Task: estimate the r2SCAN+rVV10 result for Cu<sub>2</sub>HfS<sub>2</sub>Se(001) (C2/m, #12) (film thickness 13.3 Å) (remark: doubtful: it includes the strain energy of another functional's geometry).
Answer: surface energy γ 0.6 J m-2

Q: What does LDA give for Bi substituting for Cd (site 5 of 6) in MgCd6Se3Te4 (R3m) (1 in 18) (remark: doubtful: it includes the strain energy of another functional's geometry)?
A: The energy of substitution is 1.7 eV.

Task: estimate the HSE06 result for a germanium dopant on an indium site (next to 3 Ag, 12 Cu and 1 In) in AgCu<sub>8</sub>In<sub>3</sub> (P3m1, #156) (1 of 9 replaced).
Answer: mean density of states in a window of roughly ±0.4 eV centred on E<sub>F</sub> 0.238 states/eV per atom

Q: What does vdW-DF3-opt2 give for Au<sub>4</sub>CuGa(100) (Cmmm, #65) (film thickness 8.3 Å)?
A: The mean density of states in a window of roughly ±0.2 eV centred on E<sub>F</sub> is 0.289 states/eV per atom.

Q: What does HSE06 give for the (010) face of barium cobaltite (BaCoO<sub>3</sub>) (Cmcm, #63) (film thickness 9.6 Å)?
A: The electron affinity χ is 2.9 eV.

Task: estimate the r2SCAN+D3(BJ) result for a sheet of Ni2SnTe2 (P63/mmc) (3 layers).
Answer: electron work function 5.0 eV

Q: What does LDA give for CsInBr3 (P-1)?
A: The effective mass of electrons is 0.91 m_0.

Q: What does r2SCAN+D3(BJ)-ATM give for neutral antisite tin on the sulfur sublattice in CuSn<sub>2</sub>SeS<sub>3</sub> (R-3m, #166) (28-atom supercell)?
A: The mean density of states in a window of roughly ±0.4 eV centred on E<sub>F</sub> is 0.256 states/eV per atom.

Task: estimate the PBEsol result for YNiF<sub>5</sub> (C2/c, #15) (remark: not the ground state; doubtful).
Answer: effective mass of electrons 3.87 m_0

Q: What does PBEsol+DMFT give for an indium dopant on a strontium site in tetragonal perovskite SRO (I4/mcm, #140) (1 of 8 replaced)?
A: The highest long-lived on-site d-electron moment in the paramagnetic (PM) phase is 1.105 μ_B and the largest instantaneous d-electron local moment is 1.788 μ_B.

Q: What does r2SCAN give for Sc substituting for Sn in fluorite-type PtSn2 (Fm-3m) (1 in 16) (remark: doubtful)?
A: The energy of substitution is -2.2 eV.

Task: estimate the r2SCAN result for a neutral vacant platinum site (site 1 of 4) in VMoPt<sub>4</sub>Si<sub>6</sub> (Pm, #6) (vs. pure elements, 24 atoms/cell).
Answer: E<sub>form</sub> 2.7 eV

Task: estimate the SOGGA result for La<sub>2</sub>BiS(10-10) (R-3m, #166) (film thickness 7.6 Å).
Answer: electron work function 2.9 eV

Q: What does r2SCAN+D3(BJ) give for Bi2SSeTe (Pm, no. 6)?
A: The hole conductivity effective mass (directional harmonic mean) is 0.277 m_0.

Task: estimate the r2SCAN-L result for Sc substituting for Ti in TiV5Pd2 (P-4m2) (1 in 4).
Answer: mean density of states in a window of roughly ±0.4 eV centred on E<sub>F</sub> 1.185 states/eV per atom

Q: What does r2SCAN+rVV10 give for TiMnO4 (P2/c) (remark: not the ground state)?
A: The effective mass of electrons is 1.01 m_0.

Task: estimate the HSE06+D3(BJ) result for HfSnS<sub>2</sub>Te<sub>2</sub> (P3m1, #156).
Answer: mean density of states in a window of roughly ±0.4 eV centred on E<sub>F</sub> 0.123 states/eV per atom

Task: estimate the LDA result for the (101) surface of Ba3CaMg2 (P4/mmm) (8.2 Å film).
Answer: mean density of states in a window of roughly ±0.2 eV centred on E<sub>F</sub> 1.259 states/eV per atom

Q: What does PBEsol give for Ca5Au4In (P4/mmm)?
A: The bulk modulus B<sub>0</sub> is 53 GPa.

Q: What does SG4 give for Sb substituting for Si (site 1 of 2) in Hf5Si4 (P41212) (1 in 16)?
A: The mean density of states in a window of roughly ±0.4 eV centred on E<sub>F</sub> is 0.494 states/eV per atom.

Q: What does HSE06 give for Ba<sub>2</sub>Nb<sub>5</sub>O<sub>9</sub> (P4/mmm, #123)?
A: The mean density of states in a window of roughly ±0.4 eV centred on E<sub>F</sub> is 0.113 states/eV per atom.

Task: estimate the rVV10 result for a strontium dopant on an indium site (site 2 of 2) in ε-indium monoselenide (P-6m2, #187) (1 of 16 replaced) (remark: doubtful: the moment doesn't fit the electron count, so bands are partly filled on this k-mesh).
Answer: total spin moment m<sub>s</sub> of the cell 0.889 μ_B and largest single-site spin moment (m<sub>max</sub>) 0.128 μ_B

Q: What does r2SCAN give for RbMgCrF6 (P312)?
A: The largest single-site spin moment (m<sub>max</sub>) is 2.556 μ_B.

Task: estimate the r2SCAN+SOC result for Au2Cu4Sn3Bi3 (P3m1).
Answer: mean density of states in a window of roughly ±0.4 eV centred on E<sub>F</sub> 0.391 states/eV per atom

Q: What does r2SCAN give for a silicon dopant on an arsenic site in AlB<sub>3</sub>P<sub>3</sub>As (Pm, #6) (1 of 8 replaced)?
A: The cell length a is 5.683 Å, the unit cell dimension b is 3.361 Å, the c-axis length is 5.969 Å, the average bond length at the dopant site (4 nearest neighbors) is 2.114 Å and the change in average atomic volume is -0.490 %.

Q: What does HSE06 give for the (110) surface of K2HgTe2 (C2/m) (14.6 Å film)?
A: The ionization potential (IP) is 3.9 eV.

Task: estimate the HSE06 result for the (010) surface of Sc2InN3 (Pmmn) (6.8 Å film).
Answer: mean NN distance 2.219 Å, distance between the top and bottom atomic planes of the slab 4.612 Å and minimum nearest-neighbour distance 2.180 Å

Task: estimate the PBEsol result for ZrRhAl5 (P4/mmm).
Answer: mean density of states in a window of roughly ±0.4 eV centred on E<sub>F</sub> 0.322 states/eV per atom

Q: What does rVV10 give for Hf<sub>3</sub>Si(110) (I-4, #82) (film thickness 7.6 Å)?
A: The electron work function is 3.7 eV.

Task: estimate the PBEsol result for a (001) surface slab of SrCuSn<sub>2</sub> (with a thickness of about 9 Å).
Answer: cell length a 4.538 Å, unit cell dimension b 19.26 Å, mean NN distance 2.797 Å and height difference Δz between the highest and lowest atoms 7.361 Å

Task: estimate the WC result for Cs<sub>3</sub>AgF<sub>4</sub>(100) (Immm, #71) (film thickness 10.1 Å).
Answer: electron affinity χ 1.1 eV

Q: What does HSE06 give for neutral antisite tantalum on the niobium sublattice in ordered Ta<sub>1.5</sub>Nb<sub>0.5</sub>CN (P-6m2, #187) (32-atom supercell)?
A: The mean density of states in a window of roughly ±0.4 eV centred on E<sub>F</sub> is 0.418 states/eV per atom.